Relaxed structures from a DFT study of La on Hf's site next to W on Hf's site in HfO2 (P21/c)

They can include metastable forms and reference structures, such as a clean host or a free molecule. Learned potentials proposed many of the starting structures, and made any amorphous part.

A periodic cell (Hf46LaO96W, charge +1), relaxed in HSE06:
144
Lattice="-4.2463 10.3485 -5.2284 4.2463 10.3485 5.2284 11.134 -5.1742 -5.2284" pbc="T T T"
La 7.858 7.653 -9.011
O 6.211 6.371 -7.829
O 6.709 3.893 -7.72
O 6.579 9.212 -7.675
O 8.515 1.724 -7.026
O 3.384 6.894 -7.04
Hf 5.107 2.815 -6.756
O 8.801 6.959 -6.827
Hf 0.029 7.962 -6.768
Hf 5.099 7.977 -6.742
Hf 7.313 0.226 -6.312
Hf 2.221 5.382 -6.318
Hf 7.304 5.365 -6.266
Hf 2.214 10.564 -6.313
Hf 7.272 10.612 -6.324
O -1.147 9.442 -6.078
O 9.132 9.401 -6.086
O 8.953 -0.903 -6.028
O 3.936 4.298 -6.007
O 9.059 4.337 -6.046
O 3.928 9.481 -6.016
O 10.83 -3.917 -5.456
O 10.925 6.629 -5.419
O 5.765 11.69 -5.354
O 5.745 1.364 -5.325
O 10.895 1.397 -5.34
O 0.648 6.49 -5.339
O 5.758 6.53 -5.292
O 10.895 11.65 -5.334
O 0.644 11.68 -5.322
O 6.261 3.883 -5.112
O 1.155 8.997 -5.128
O 6.26 9.034 -5.1
O -2.152 11.02 -4.458
O 8.097 11.215 -4.462
O 8.047 0.901 -4.427
O 8.068 6.05 -4.413
O 2.958 6.053 -4.426
O 2.959 11.235 -4.431
Hf 9.735 -0.177 -4.155
Hf -0.43 10.102 -4.164
Hf 4.659 4.974 -4.117
Hf 9.769 4.951 -4.131
Hf 4.667 10.135 -4.134
Hf 9.803 10.164 -4.096
Hf 9.823 15.316 -4.139
Hf 6.867 2.385 -3.682
Hf 12.013 2.395 -3.708
Hf 1.781 7.544 -3.697
Hf 12.038 7.538 -3.684
Hf 6.888 7.561 -3.686
Hf 1.776 12.715 -3.678
Hf 6.914 12.73 -3.701
Hf 12.038 12.721 -3.691
O 8.625 -1.729 -3.424
O 3.481 3.478 -3.374
O 8.598 3.483 -3.414
O -1.596 8.573 -3.438
O 3.492 8.641 -3.406
O 8.613 8.65 -3.43
O 3.482 13.827 -3.404
O 8.624 13.82 -3.406
O -1.31 13.815 -3.207
O 10.446 6.431 -2.767
O 5.313 1.26 -2.711
O 10.435 1.314 -2.737
O 0.206 6.431 -2.723
O 5.326 6.431 -2.703
O 0.173 11.637 -2.688
O 5.347 11.608 -2.744
O 10.442 11.604 -2.72
O 5.339 16.768 -2.742
O 5.824 -1.251 -2.513
O 0.68 3.914 -2.536
O 5.793 3.917 -2.476
O 10.925 3.922 -2.501
O 0.694 9.099 -2.503
O 5.802 9.096 -2.494
O 10.923 9.102 -2.514
O 5.818 14.26 -2.508
O 0.781 14.15 -2.28
O 2.501 1.706 -1.795
O 7.64 1.716 -1.822
O 12.78 1.665 -1.837
O 2.535 6.871 -1.81
O 7.645 6.895 -1.809
O 12.75 6.871 -1.83
O 2.565 12.013 -1.837
O 7.655 12.056 -1.829
O 2.544 17.227 -1.818
Hf -0.922 2.806 -1.552
Hf 4.214 2.793 -1.505
Hf 9.348 2.815 -1.53
Hf -0.901 7.994 -1.535
Hf 4.234 7.986 -1.528
Hf 9.36 7.979 -1.532
Hf 4.251 13.144 -1.534
W -0.86 13.215 -1.447
Hf 1.346 0.165 -1.105
Hf 1.296 5.4 -1.106
Hf 6.471 5.396 -1.084
Hf 11.591 5.375 -1.08
Hf 1.349 10.565 -1.104
Hf 6.466 10.566 -1.088
Hf 1.388 15.756 -1.06
O 13.276 4.248 -0.781
O 8.172 4.306 -0.801
O 3.044 9.463 -0.794
O 8.183 9.48 -0.809
O 3.078 14.636 -0.777
O 2.968 4.221 -0.707
O 4.883 6.513 -0.107
O 10.025 6.505 -0.13
O 4.89 11.671 -0.129
O 0.093 3.991 -0.036
O 10.484 3.841 0.113
O 5.368 9.017 0.117
O 10.478 9.023 0.108
O 0.226 9.077 0.118
O 0.161 14.164 0.104
O 5.389 14.18 0.104
O 0.23 19.33 0.109
O 5.35 3.865 0.157
O 2.049 6.012 0.815
O 12.344 6.044 0.798
O 7.202 6.051 0.796
O 2.053 11.214 0.793
O 7.206 11.225 0.798
O 2.07 16.364 0.822
Hf 3.822 5.048 1.051
Hf 8.921 4.959 1.087
Hf 3.792 10.13 1.083
Hf 8.92 10.137 1.087
Hf 3.821 15.3 1.086
Hf 11.155 7.546 1.513
Hf 6.044 7.559 1.534
Hf 6.018 12.715 1.526
O 2.61 8.625 1.82
O 7.755 8.624 1.797
O 2.594 13.815 1.809
O 4.482 6.388 2.514
O 4.453 11.597 2.459
O 4.918 9.059 2.725
Hf 3.343 7.96 3.712

A periodic cell (Hf46LaO96W, net moment 1 μB), relaxed in HSE06:
144
Lattice="-4.2463 10.3485 -5.2284 4.2463 10.3485 5.2284 11.134 -5.1742 -5.2284" pbc="T T T"
La 7.834 7.639 -8.986
O 6.158 6.363 -7.843
O 6.719 3.898 -7.727
O 6.559 9.214 -7.672
O 8.523 1.704 -7.039
O 3.371 6.901 -7.036
Hf 5.121 2.82 -6.758
O 8.707 6.898 -6.828
Hf 0.024 7.96 -6.769
Hf 5.095 7.974 -6.739
Hf 7.311 0.222 -6.325
Hf 2.218 5.382 -6.316
Hf 7.344 5.4 -6.282
Hf 2.213 10.566 -6.309
Hf 7.305 10.59 -6.315
O -1.147 9.443 -6.081
O 9.111 9.422 -6.054
O 8.949 -0.911 -6.03
O 3.933 4.301 -6.014
O 9.046 4.28 -6.018
O 3.92 9.477 -6.014
O 10.826 -3.921 -5.462
O 10.872 6.55 -5.361
O 5.772 11.681 -5.351
O 5.746 1.354 -5.334
O 10.899 1.384 -5.341
O 0.646 6.492 -5.34
O 5.76 6.527 -5.296
O 0.64 11.68 -5.323
O 10.898 11.653 -5.341
O 6.251 3.867 -5.113
O 1.151 8.996 -5.125
O 6.249 9.027 -5.094
O -2.15 11.021 -4.468
O 8.048 0.897 -4.435
O 8.049 6.017 -4.376
O 2.958 6.051 -4.425
O 2.955 11.23 -4.426
O 8.094 11.214 -4.441
Hf 9.735 -0.179 -4.155
Hf -0.432 10.102 -4.162
Hf 4.671 4.971 -4.129
Hf 9.782 4.955 -4.137
Hf 4.667 10.135 -4.136
Hf 9.802 10.141 -4.126
Hf 9.819 15.314 -4.141
Hf 6.877 2.39 -3.69
Hf 12.02 2.382 -3.709
Hf 1.78 7.541 -3.694
Hf 12.017 7.531 -3.7
Hf 6.889 7.554 -3.688
Hf 1.771 12.726 -3.678
Hf 6.914 12.727 -3.7
Hf 12.035 12.716 -3.696
O 8.614 -1.727 -3.425
O 3.483 3.478 -3.382
O 8.605 3.465 -3.408
O -1.598 8.575 -3.435
O 3.493 8.636 -3.406
O 8.612 8.639 -3.423
O 3.501 13.807 -3.419
O 8.625 13.819 -3.408
O -1.317 13.781 -3.249
O 5.316 1.261 -2.716
O 10.442 1.31 -2.742
O 0.211 6.423 -2.725
O 5.323 6.43 -2.705
O 10.439 6.43 -2.741
O 0.184 11.633 -2.684
O 5.346 11.607 -2.742
O 10.444 11.604 -2.729
O 5.333 16.767 -2.741
O 5.819 -1.25 -2.513
O 0.68 3.911 -2.536
O 5.797 3.919 -2.488
O 10.93 3.924 -2.505
O 0.689 9.099 -2.499
O 5.801 9.097 -2.492
O 10.923 9.097 -2.526
O 5.819 14.263 -2.508
O 0.795 14.236 -2.404
O 2.504 1.709 -1.8
O 7.64 1.712 -1.817
O 12.777 1.68 -1.826
O 2.53 6.877 -1.803
O 7.634 6.908 -1.794
O 12.748 6.868 -1.838
O 2.549 12.035 -1.827
O 7.652 12.067 -1.821
O 2.538 17.231 -1.821
Hf -0.927 2.805 -1.557
Hf 4.22 2.797 -1.512
Hf 9.355 2.806 -1.535
Hf -0.898 7.985 -1.531
Hf 4.232 7.987 -1.524
Hf 9.358 7.977 -1.532
Hf 4.247 13.145 -1.536
W -0.854 13.191 -1.484
Hf 1.346 0.172 -1.107
Hf 1.308 5.39 -1.095
Hf 6.47 5.393 -1.087
Hf 11.588 5.377 -1.083
Hf 1.326 10.578 -1.091
Hf 6.468 10.57 -1.092
Hf 1.372 15.749 -1.079
O 8.18 4.311 -0.809
O 13.275 4.254 -0.787
O 3.042 9.473 -0.799
O 8.184 9.487 -0.812
O 3.079 14.644 -0.792
O 2.988 4.231 -0.715
O 4.889 6.512 -0.107
O 10.018 6.504 -0.123
O 4.893 11.675 -0.132
O 0.092 3.985 -0.036
O 10.487 3.837 0.112
O 5.367 3.858 0.124
O 5.367 9.02 0.114
O 10.476 9.019 0.105
O 0.24 9.054 0.117
O 0.189 14.152 0.075
O 5.384 14.182 0.103
O 0.231 19.331 0.103
O 2.055 5.995 0.831
O 7.197 6.039 0.803
O 12.335 6.044 0.798
O 2.063 11.223 0.791
O 7.204 11.223 0.801
O 2.071 16.366 0.813
Hf 3.847 5.018 1.081
Hf 8.922 4.956 1.083
Hf 3.791 10.132 1.078
Hf 8.923 10.139 1.085
Hf 3.81 15.299 1.083
Hf 11.15 7.545 1.514
Hf 6.04 7.56 1.529
Hf 6.018 12.718 1.524
O 2.612 8.629 1.816
O 7.757 8.622 1.79
O 2.59 13.811 1.801
O 4.469 6.423 2.509
O 4.454 11.601 2.455
O 4.923 9.07 2.719
Hf 3.346 7.965 3.708

A periodic cell (Hf46LaO96W, charge -1, net moment 2 μB), relaxed in HSE06:
144
Lattice="-4.2463 10.3485 -5.2284 4.2463 10.3485 5.2284 11.134 -5.1742 -5.2284" pbc="T T T"
Hf 7.793 7.585 -8.949
O 6.139 6.508 -8.078
O 6.541 3.772 -7.876
O 6.679 9.124 -7.742
O 8.555 7.078 -7.093
O 8.518 1.714 -7.048
O 3.396 6.886 -7.038
Hf 5.051 2.764 -6.768
Hf -0.013 7.979 -6.751
Hf 5.13 7.968 -6.754
La 7.401 5.296 -6.357
Hf 7.335 0.204 -6.324
Hf 2.208 5.386 -6.322
Hf 2.217 10.557 -6.305
Hf 7.342 10.576 -6.318
O 9.056 -0.886 -6.019
O 3.913 4.303 -6.037
O -1.203 9.458 -5.999
O 3.93 9.462 -6.023
O 9.091 9.531 -6.047
O 9.284 4.195 -5.835
O 10.907 -3.84 -5.386
O 5.756 1.271 -5.365
O 5.756 11.682 -5.353
O 10.906 1.323 -5.34
O 0.636 6.509 -5.347
O 10.88 6.493 -5.306
O 0.639 11.675 -5.334
O 10.905 11.69 -5.338
O 5.692 6.57 -5.237
O 6.104 3.715 -5.057
O 1.115 9.016 -5.109
O 6.279 9.034 -5.123
O 8.081 0.879 -4.438
O 2.925 6.023 -4.419
O -2.176 11.229 -4.419
O 2.954 11.208 -4.421
O 8.082 11.241 -4.434
O 8.229 6.065 -4.233
Hf 4.685 10.118 -4.152
Hf 9.767 15.303 -4.169
Hf 9.792 -0.209 -4.136
Hf 4.659 4.957 -4.127
W 9.88 4.952 -4.112
Hf -0.462 10.134 -4.129
Hf 9.792 10.127 -4.144
Hf 6.908 2.365 -3.688
Hf 12.044 2.377 -3.704
Hf 1.783 7.544 -3.708
Hf 6.918 7.52 -3.681
Hf 12.017 7.532 -3.694
Hf 1.776 12.713 -3.698
Hf 6.865 12.719 -3.723
Hf 12.003 12.714 -3.709
O -1.594 13.847 -3.462
O 8.587 -1.676 -3.396
O 3.475 3.461 -3.398
O 8.613 3.471 -3.396
O 3.498 8.621 -3.422
O 8.607 8.668 -3.393
O 3.491 13.795 -3.423
O 8.505 13.853 -3.417
O -1.699 8.703 -3.337
O 5.329 1.255 -2.724
O 10.457 1.278 -2.734
O 0.217 6.414 -2.739
O 5.322 6.412 -2.688
O 10.46 6.441 -2.683
O 0.199 11.603 -2.714
O 5.304 11.591 -2.734
O 10.447 11.559 -2.732
O 5.324 16.781 -2.724
O 5.8 -1.253 -2.492
O 0.684 3.912 -2.502
O 5.798 3.916 -2.477
O 10.928 3.951 -2.535
O 0.679 9.081 -2.507
O 5.807 9.083 -2.509
O 10.941 9.071 -2.495
O 0.71 14.287 -2.506
O 5.782 14.267 -2.506
O 2.523 1.705 -1.812
O 7.644 1.707 -1.798
O 12.771 1.736 -1.81
O 2.512 6.899 -1.812
O 7.607 6.93 -1.754
O 12.788 6.873 -1.826
O 7.608 12.039 -1.833
O 2.507 12.067 -1.812
O 2.518 17.241 -1.81
Hf -0.892 2.804 -1.535
Hf 4.238 2.801 -1.523
Hf 9.345 2.823 -1.545
Hf -0.845 7.927 -1.525
Hf 4.239 7.972 -1.531
Hf 9.353 7.974 -1.518
Hf 4.227 13.14 -1.532
Hf -0.871 13.185 -1.543
Hf 1.33 0.216 -1.089
Hf 1.351 5.38 -1.088
Hf 6.454 5.39 -1.078
Hf 11.568 5.409 -1.088
Hf 6.448 10.544 -1.089
Hf 1.329 10.552 -1.068
Hf 1.341 15.745 -1.08
O 3.068 4.316 -0.816
O 8.163 4.306 -0.789
O 13.286 4.299 -0.811
O 3.076 9.492 -0.819
O 8.17 9.476 -0.789
O 3.055 14.649 -0.805
O 4.89 6.519 -0.102
O 9.991 6.504 -0.1
O 4.896 11.677 -0.122
O 5.368 3.84 0.118
O 10.476 3.848 0.088
O 0.241 3.862 0.104
O 0.396 9.022 0.147
O 5.373 9.017 0.11
O 10.489 9.002 0.116
O 0.249 14.193 0.121
O 5.362 14.183 0.109
O 0.241 19.375 0.079
O 7.187 6.035 0.828
O 2.091 6.06 0.79
O 12.311 6.072 0.777
O 2.104 11.247 0.786
O 7.206 11.227 0.795
O 2.098 16.41 0.795
Hf 3.818 4.981 1.082
Hf 8.911 4.962 1.088
Hf 3.799 10.139 1.078
Hf 8.924 10.138 1.081
Hf 3.796 15.297 1.08
Hf 6.023 7.555 1.533
Hf 11.144 7.554 1.538
Hf 6.023 12.717 1.526
O 2.64 8.637 1.816
O 7.737 8.64 1.821
O 2.605 13.818 1.814
O 4.451 6.442 2.511
O 4.456 11.606 2.483
O 4.943 9.101 2.719
Hf 3.362 7.986 3.696

A periodic cell (Hf46LaO96W, charge +1), relaxed in DD-r2SCAN (22% exact exchange):
144
Lattice="-4.2408 10.328 -5.2028 4.2408 10.328 5.2028 11.0645 -5.164 -5.2028" pbc="T T T"
La 7.794 7.642 -8.977
O 6.147 6.355 -7.791
O 6.659 3.887 -7.689
O 6.525 9.196 -7.643
O 8.435 1.743 -6.972
O 3.331 6.9 -6.988
O 8.717 6.963 -6.771
Hf 5.062 2.805 -6.723
Hf 0.01 7.944 -6.734
Hf 5.054 7.957 -6.711
Hf 7.252 0.221 -6.284
Hf 2.188 5.368 -6.288
Hf 2.181 10.538 -6.281
Hf 7.217 10.585 -6.294
Hf 7.25 5.352 -6.241
O 9.082 9.401 -6.081
O -1.141 9.454 -6.071
O 8.901 -0.881 -6.023
O 3.91 4.309 -5.996
O 9.013 4.349 -6.04
O 3.903 9.481 -6.005
O 10.749 -3.912 -5.428
O 10.843 6.609 -5.383
O 5.691 1.362 -5.294
O 10.819 1.391 -5.31
O 0.621 6.479 -5.308
O 5.708 6.516 -5.265
O 10.817 11.625 -5.305
O 0.614 11.658 -5.286
O 5.714 11.665 -5.322
O 6.219 3.87 -5.093
O 1.138 8.976 -5.107
O 6.219 9.011 -5.081
O 7.974 0.874 -4.386
O 2.914 6.018 -4.385
O 8 6.013 -4.373
O -2.183 10.957 -4.407
O 2.912 11.188 -4.388
O 8.03 11.172 -4.423
Hf 9.674 -0.175 -4.135
Hf 9.712 4.942 -4.114
Hf 4.625 4.965 -4.098
Hf -0.442 10.085 -4.141
Hf 4.632 10.116 -4.114
Hf 9.743 10.143 -4.08
Hf 9.762 15.287 -4.121
Hf 6.82 2.383 -3.666
Hf 11.942 2.388 -3.691
Hf 1.758 7.531 -3.679
Hf 6.842 7.546 -3.671
Hf 11.963 7.524 -3.666
Hf 1.754 12.694 -3.661
Hf 6.866 12.706 -3.684
Hf 11.966 12.697 -3.675
O 8.587 -1.749 -3.429
O 3.467 3.449 -3.374
O 8.56 3.453 -3.419
O -1.579 8.523 -3.445
O 3.479 8.6 -3.408
O 8.575 8.608 -3.434
O 3.471 13.774 -3.409
O 8.584 13.771 -3.408
O -1.291 13.749 -3.212
O 5.27 1.254 -2.691
O 10.368 1.307 -2.72
O 0.19 6.415 -2.704
O 5.283 6.414 -2.686
O 10.378 6.413 -2.748
O 0.152 11.615 -2.66
O 5.304 11.581 -2.725
O 10.374 11.577 -2.703
O 5.296 16.733 -2.723
O 5.794 -1.247 -2.506
O 0.675 3.909 -2.529
O 5.762 3.912 -2.47
O 10.87 3.913 -2.496
O 0.688 9.084 -2.497
O 5.772 9.079 -2.488
O 10.867 9.084 -2.511
O 5.787 14.234 -2.502
O 0.774 14.143 -2.291
O 2.462 1.727 -1.758
O 7.579 1.733 -1.792
O 12.697 1.682 -1.809
O 2.5 6.879 -1.779
O 7.584 6.903 -1.781
O 12.664 6.878 -1.804
O 2.526 12.014 -1.806
O 7.594 12.052 -1.802
O 2.507 17.22 -1.787
Hf -0.924 2.796 -1.547
Hf 4.191 2.783 -1.496
Hf 9.298 2.804 -1.523
Hf -0.901 7.971 -1.529
Hf 4.211 7.964 -1.52
Hf 9.309 7.958 -1.525
Hf 4.226 13.113 -1.526
W -0.858 13.179 -1.442
Hf 1.332 0.158 -1.1
Hf 1.287 5.384 -1.099
Hf 6.433 5.38 -1.079
Hf 11.527 5.359 -1.077
Hf 1.337 10.537 -1.096
Hf 6.428 10.54 -1.084
Hf 1.376 15.724 -1.056
O 8.145 4.32 -0.818
O 13.22 4.258 -0.799
O 3.043 9.466 -0.811
O 8.154 9.483 -0.825
O 3.075 14.63 -0.796
O 2.965 4.229 -0.715
O 4.851 6.5 -0.101
O 9.966 6.492 -0.124
O 4.858 11.649 -0.123
O 0.089 3.98 -0.046
O 10.437 3.828 0.106
O 5.333 3.853 0.149
O 0.231 9.05 0.11
O 5.348 8.995 0.11
O 10.431 9.001 0.101
O 0.167 14.128 0.09
O 5.367 14.148 0.098
O 0.233 19.284 0.1
O 2.022 5.963 0.841
O 7.152 6.014 0.813
O 12.268 6.009 0.812
O 2.027 11.166 0.809
O 7.156 11.18 0.816
O 2.041 16.304 0.84
Hf 3.811 5.032 1.059
Hf 8.881 4.951 1.081
Hf 3.777 10.112 1.078
Hf 8.88 10.119 1.083
Hf 3.805 15.272 1.081
Hf 6.016 7.547 1.524
Hf 11.101 7.532 1.504
Hf 5.989 12.692 1.519
O 2.618 8.581 1.787
O 7.737 8.583 1.768
O 2.601 13.761 1.776
O 4.458 6.38 2.508
O 4.43 11.572 2.452
O 4.907 9.046 2.705
Hf 3.338 7.939 3.692

A periodic cell (Hf46LaO96W, net moment 1 μB), relaxed in DD-r2SCAN (22% exact exchange):
144
Lattice="-4.2408 10.328 -5.2028 4.2408 10.328 5.2028 11.0645 -5.164 -5.2028" pbc="T T T"
La 7.775 7.631 -8.949
O 6.096 6.349 -7.803
O 6.668 3.893 -7.695
O 6.505 9.2 -7.639
O 8.442 1.724 -6.983
O 3.318 6.907 -6.983
O 8.618 6.913 -6.768
Hf 5.076 2.811 -6.725
Hf 0.005 7.943 -6.734
Hf 5.05 7.955 -6.707
Hf 7.25 0.218 -6.295
Hf 2.186 5.369 -6.285
Hf 7.285 5.387 -6.254
Hf 2.18 10.541 -6.277
Hf 7.25 10.564 -6.282
O -1.14 9.455 -6.074
O 8.898 -0.887 -6.023
O 3.909 4.312 -6.002
O 9 4.297 -6.011
O 9.057 9.425 -6.048
O 3.894 9.478 -6.002
O 10.748 -3.913 -5.431
O 5.692 1.353 -5.302
O 10.823 1.38 -5.308
O 0.62 6.482 -5.307
O 5.709 6.515 -5.267
O 10.799 6.541 -5.332
O 10.821 11.632 -5.31
O 0.612 11.659 -5.288
O 5.719 11.658 -5.318
O 6.21 3.855 -5.094
O 1.134 8.975 -5.103
O 6.207 9.006 -5.074
O 7.974 0.871 -4.393
O 2.914 6.017 -4.383
O -2.179 10.961 -4.416
O 2.909 11.184 -4.383
O 8.026 11.171 -4.4
O 7.98 5.981 -4.335
Hf 9.675 -0.175 -4.134
Hf 9.722 4.946 -4.117
Hf 4.637 4.963 -4.108
Hf -0.442 10.085 -4.137
Hf 4.632 10.117 -4.115
Hf 9.742 10.124 -4.109
Hf 9.759 15.287 -4.121
Hf 6.829 2.388 -3.673
Hf 11.949 2.377 -3.69
Hf 1.757 7.528 -3.674
Hf 6.843 7.541 -3.671
Hf 11.944 7.519 -3.682
Hf 1.75 12.704 -3.659
Hf 6.865 12.704 -3.682
Hf 11.963 12.694 -3.678
O 8.576 -1.746 -3.428
O 3.469 3.45 -3.381
O 8.567 3.435 -3.412
O -1.58 8.527 -3.441
O 3.479 8.596 -3.406
O 8.574 8.598 -3.427
O 3.491 13.754 -3.423
O 8.585 13.77 -3.41
O -1.279 13.705 -3.255
O 5.273 1.256 -2.696
O 10.374 1.305 -2.723
O 0.195 6.406 -2.704
O 5.281 6.414 -2.687
O 10.371 6.413 -2.724
O 0.171 11.6 -2.662
O 5.304 11.581 -2.721
O 10.376 11.578 -2.712
O 5.29 16.731 -2.72
O 5.788 -1.245 -2.505
O 0.675 3.906 -2.527
O 5.766 3.914 -2.481
O 10.875 3.916 -2.498
O 0.685 9.08 -2.491
O 5.771 9.081 -2.485
O 10.866 9.081 -2.521
O 5.788 14.238 -2.5
O 0.8 14.225 -2.404
O 2.465 1.73 -1.762
O 7.579 1.731 -1.787
O 12.691 1.701 -1.796
O 2.496 6.884 -1.769
O 7.574 6.917 -1.765
O 12.662 6.876 -1.809
O 2.514 12.035 -1.795
O 7.592 12.064 -1.792
O 2.502 17.224 -1.789
Hf -0.928 2.795 -1.55
Hf 4.196 2.788 -1.502
Hf 9.305 2.796 -1.525
Hf -0.898 7.963 -1.523
Hf 4.209 7.966 -1.516
Hf 9.307 7.958 -1.524
Hf 4.222 13.116 -1.527
W -0.851 13.158 -1.477
Hf 1.333 0.166 -1.101
Hf 1.297 5.374 -1.088
Hf 6.433 5.378 -1.082
Hf 11.524 5.362 -1.078
Hf 1.317 10.549 -1.085
Hf 6.431 10.545 -1.086
Hf 1.36 15.718 -1.072
O 8.153 4.325 -0.825
O 13.22 4.267 -0.804
O 3.042 9.475 -0.815
O 8.156 9.49 -0.826
O 3.078 14.64 -0.808
O 2.983 4.24 -0.722
O 4.856 6.498 -0.1
O 9.96 6.492 -0.117
O 4.861 11.653 -0.124
O 0.089 3.976 -0.043
O 5.349 3.847 0.117
O 10.44 3.826 0.106
O 0.244 9.03 0.111
O 5.348 8.998 0.108
O 10.43 8.998 0.099
O 0.193 14.12 0.068
O 5.364 14.15 0.099
O 0.234 19.287 0.095
O 7.147 6.003 0.821
O 12.26 6.009 0.812
O 2.037 11.175 0.809
O 7.154 11.177 0.82
O 2.044 16.307 0.833
O 2.027 5.945 0.86
Hf 8.882 4.948 1.079
Hf 3.837 5.008 1.083
Hf 3.776 10.115 1.074
Hf 8.883 10.122 1.081
Hf 3.795 15.272 1.079
Hf 6.014 7.548 1.521
Hf 11.097 7.532 1.506
Hf 5.989 12.696 1.519
O 2.62 8.585 1.784
O 7.74 8.58 1.762
O 2.598 13.758 1.77
O 4.431 11.576 2.449
O 4.446 6.412 2.503
O 4.912 9.056 2.701
Hf 3.341 7.945 3.69

A periodic cell (Hf46LaO96W, charge -1, net moment 2 μB), relaxed in DD-r2SCAN (22% exact exchange):
144
Lattice="-4.2408 10.328 -5.2028 4.2408 10.328 5.2028 11.0645 -5.164 -5.2028" pbc="T T T"
Hf 7.727 7.576 -8.904
O 6.076 6.496 -8.035
O 6.488 3.765 -7.844
O 6.628 9.111 -7.71
O 8.44 1.735 -6.99
O 3.342 6.895 -6.983
O 8.468 7.105 -7.03
Hf 5.008 2.755 -6.733
Hf 5.086 7.949 -6.72
Hf -0.032 7.96 -6.717
Hf 7.278 0.202 -6.291
La 7.351 5.283 -6.332
Hf 2.178 5.373 -6.29
Hf 2.185 10.533 -6.273
Hf 7.286 10.552 -6.287
O 9.009 -0.86 -6.008
O 3.892 4.318 -6.026
O -1.2 9.463 -5.987
O 3.907 9.464 -6.01
O 9.049 9.541 -6.039
O 9.249 4.216 -5.829
O 10.832 -3.83 -5.352
O 5.704 1.271 -5.332
O 10.832 1.322 -5.307
O 0.611 6.498 -5.315
O 10.809 6.487 -5.275
O 0.613 11.654 -5.301
O 5.704 11.66 -5.321
O 10.831 11.67 -5.305
O 5.639 6.56 -5.208
O 1.1 8.996 -5.088
O 6.239 9.014 -5.103
O 6.062 3.704 -5.035
O 8.013 0.857 -4.396
O 2.882 5.989 -4.376
O -2.199 11.181 -4.368
O 2.91 11.164 -4.379
O 8.013 11.196 -4.391
O 8.158 6.035 -4.191
Hf 9.733 -0.204 -4.114
Hf 4.625 4.95 -4.105
W 9.823 4.943 -4.089
Hf -0.47 10.117 -4.106
Hf 4.651 10.101 -4.13
Hf 9.733 10.112 -4.123
Hf 9.707 15.277 -4.149
Hf 6.859 2.363 -3.669
Hf 11.975 2.372 -3.682
Hf 1.762 7.532 -3.689
Hf 6.87 7.509 -3.664
Hf 11.948 7.524 -3.675
Hf 1.754 12.692 -3.679
Hf 6.816 12.697 -3.703
Hf 11.933 12.691 -3.691
O -1.575 13.787 -3.47
O 8.546 -1.69 -3.398
O 3.462 3.432 -3.399
O 8.574 3.443 -3.398
O 3.486 8.583 -3.422
O 8.569 8.631 -3.395
O 3.479 13.745 -3.425
O 8.465 13.805 -3.419
O -1.684 8.663 -3.338
O 5.287 1.25 -2.704
O 10.391 1.274 -2.714
O 0.202 6.399 -2.719
O 5.282 6.398 -2.67
O 10.397 6.428 -2.666
O 10.38 11.536 -2.712
O 0.181 11.577 -2.694
O 5.261 11.566 -2.713
O 5.283 16.746 -2.705
O 5.769 -1.247 -2.484
O 0.68 3.907 -2.494
O 5.769 3.91 -2.469
O 10.874 3.943 -2.522
O 0.676 9.065 -2.499
O 5.776 9.068 -2.5
O 10.886 9.058 -2.487
O 5.752 14.241 -2.497
O 0.705 14.261 -2.498
O 2.488 1.726 -1.778
O 7.585 1.725 -1.769
O 12.687 1.757 -1.778
O 2.478 6.908 -1.781
O 12.705 6.883 -1.796
O 7.546 12.04 -1.802
O 2.473 12.066 -1.782
O 2.485 17.229 -1.781
O 7.55 6.939 -1.725
Hf -0.89 2.796 -1.526
Hf 4.214 2.793 -1.513
Hf 9.296 2.814 -1.535
Hf -0.842 7.907 -1.515
Hf 4.214 7.954 -1.521
Hf 9.303 7.956 -1.511
Hf 4.203 13.111 -1.523
Hf -0.869 13.156 -1.532
Hf 1.318 0.213 -1.081
Hf 1.34 5.366 -1.082
Hf 6.418 5.377 -1.074
Hf 11.507 5.396 -1.082
Hf 1.318 10.529 -1.062
Hf 6.411 10.521 -1.083
Hf 1.329 15.711 -1.074
O 3.068 4.333 -0.832
O 8.135 4.319 -0.803
O 13.234 4.314 -0.826
O 3.074 9.496 -0.833
O 8.142 9.48 -0.804
O 3.053 14.642 -0.82
O 4.859 6.508 -0.095
O 9.934 6.494 -0.094
O 4.864 11.657 -0.114
O 5.349 3.83 0.113
O 10.43 3.838 0.085
O 0.246 3.852 0.099
O 0.405 8.997 0.145
O 5.352 8.996 0.106
O 10.443 8.983 0.11
O 0.255 14.166 0.116
O 5.343 14.153 0.105
O 0.247 19.334 0.075
O 2.067 6.022 0.809
O 7.138 6.001 0.844
O 12.237 6.039 0.793
O 2.082 11.204 0.804
O 7.156 11.181 0.813
O 2.076 16.356 0.811
Hf 3.804 4.972 1.079
Hf 8.871 4.955 1.084
Hf 3.785 10.122 1.075
Hf 8.884 10.121 1.078
Hf 3.785 15.27 1.075
Hf 5.996 7.542 1.525
Hf 11.091 7.543 1.531
Hf 5.995 12.695 1.52
O 2.649 8.596 1.79
O 7.719 8.6 1.793
O 2.614 13.771 1.788
O 4.43 6.427 2.505
O 4.434 11.581 2.478
O 4.933 9.086 2.702
Hf 3.358 7.967 3.68
